- Al,Gd-codoped t-ZrO2 (P42/nmc) with 6.25% Al and 6.25% Gd on the cation sublattice and 3.12% of O sites vacant for charge compensation, stress-free, Zr28Al2Gd2O62 SQS supercell, one configuration: DFT (r2SCAN) (remark: the same calculation in r2SCAN+rVV10 missed its lab check; a more distorted form of the stress-free polar phase is lower) energy relative to the polar Pca21 phase -53.9 meV per formula unit
- tetragonal (P42/nmc) HfO2 with Y on 6.25% of the cation sites, compensating vacancies on 1.56% of the O sites and uncompensated vacancies on 1.56% of the O sites, stress-free, one quasi-random Hf30Y2O62 cell: DFT (LDA) (remark: the same calculation in r2SCAN+rVV10 missed its lab check; the tetragonal cell is distorted, and is tetragonal only on average) energy relative to the polar Pca21 phase 19.5 meV per formula unit
- vacancy-compensated antipolar Pbca-HfO2 (12.5 cation% Al, 6.25 cation% Ti, 3.12% of O sites vacant), stress-free, Hf26Al4Ti2O62 SQS supercell, one configuration: DFT (LDA) (remark: not checked against measurements; the polar phase is strongly distorted) energy relative to the polar Pca21 phase 2.7 meV per formula unit
- monoclinic P21/c Hf0.5Zr0.5O2 with 18.8% cation-site Al doping and 4.69% of O sites vacant for charge compensation, stress-free, Hf13Zr13Al6O61 SQS supercell, one configuration: r2SCAN+rVV10 (remark: not checked against measurements) energy relative to the polar Pca21 phase -64.8 meV per formula unit